Simulation summary

compound	case	method	remark	result
uncovered β-Mo2N (001) surface	ordered monolayer of the carboxylic acid C9H18O2 (R-COOH → RCOO* + ½ H2, R = octyl), 5.54 molecules/nm², 1 per cell	rev-vdW-DF2	this kind of calculation missed its lab check; r2SCAN+rVV10's magnetism here may be an artefact; such tilts were far too large	polar angle of the tail axis measured from the substrate normal 23 degrees
corundum (Al2O3)	Au(Al), net magnetization 2 μB (q = 0), 1 μB (q = -1)	HSE06 hybrid DFT	the carrier changes its orbital on the way; such barriers missed their lab check, and real ones can be far lower	Marcus barrier for electron capture in charge state 0 1.67 eV; height of the crossing point above the initial-state minimum in the configuration coordinate diagram, hole capture at q = -1 1.31 eV; E_b (Marcus), hole capture, q = -1 0.94 eV
the second transition state in the aqueous cleavage of the Si-Si bond of SiH(OSiH3)2-SiH3 (a cluster model of silicon's native oxide) by OH⁻ with N(CH3)4⁺	3 further explicit waters, etchant at 1 mol/L, its parts already together, associative path; at this point: Si-Si breaks	B3LYP-D4/C-PCM	-	r(Si–Si_leaving) 2.920 angstrom; imag. freq. (abs. value) 68 cm-1
gas-phase electron-impact process WCl5·py + e⁻ → WCl4·py + Cl⁺ + 2 e⁻	py: pyridine	B2GP-PLYP-D3(BJ)//ωB97X-D3(BJ)	not checked against measurements	thermochemical threshold at 0 K 15.78 eV
amorphous HfO2 bearing 6.7 OH groups per square nanometer	Ge atom (in Cl3Ge; bonded to 3 Cl, and to O of the surface) of reacted GeCl4 (split into Cl3Ge (on O) and Cl (on Hf)), adsorbed at an areal density of 0.84/nm²	r²SCAN+rVV10	one small patch, and a learned potential made the glass; other products may be lower	shortest Ge–Cl bond length 2.11 angstrom; longest Ge–Cl bond length 2.16 angstrom; distance from adsorbate Ge to the bonded surface O atom 1.72 angstrom; z coordinate relative to the highest non-hydrogen atom of the slab without adsorbate 1.7 angstrom
densified amorphous SiO2	reaction Si-O + H2 → Si-H + H-O of one molecule with one Si-O bond, at one 1.62 Å bond picked as typical, with the attacked Si bonded to 4 O, and the leaving O to 2 Si at an angle of 137° to the bond, with the molecule beside it, before it reacts	r²SCAN+rVV10	the glass is a bond-switching model	net charge on the attacked Si by Bader partitioning 3.27 e; net Bader charge on the departing O -1.63 e; net atomic charge of the molecule's attacking H from Bader analysis 0.03 e; Bader charge on the transferred H atom -0.02 e
clean Ni(111)	ordered monolayer of the thiol C11H24S (R-SH → RS* + ½ H2, R = undecyl), 3.85 molecules/nm², 1 per cell	optB88-vdW on rev-vdW-DF2 geometries	not checked against measurements; noisy by about 0.05 eV	bare-substrate work function 5.39 eV
non-crystalline In–Ga–Zn oxide with [In]:[Ga]:[Zn] = 3:2:1	O atom (neighbours Ga at 1.85 Å (which has 4 O), In at 2.12 Å (5 O), In at 2.25 Å (6 O)), quenched structure 8, no defects, broadening of 1 eV, energy axis shifted so the ZnO peak matches experiment	r²SCAN with a full core hole	such values missed their lab check; a learned potential made the glass	O K-edge absorption onset at a cross section of 0.25 Mb 531.69 eV; absorption-weighted mean photon energy ⟨E⟩ at the O K edge from 528 to 548 eV 538.05 eV; E_peak (O K-edge XAS, peak 1 of 3) 534.0 eV; O K-edge NEXAFS peak energy (2nd peak out of 3) 537.0 eV; oxygen K-edge NEXAFS peak position (3rd peak out of 3) 544.6 eV